{"compound": "Si: silicon with 2 Sb added and 1 Si removed, in charge state +1, structure 4a9604", "method": "r²SCAN", "energy from the start [eV]": -0.41}
{"compound": "HfO2: monoclinic HfO2 with 2 Al and 2 H added, and 2 Hf and 1 O removed, in charge state +2, structure f37861", "method": "PBEsol", "energy from the start [eV]": 0.17}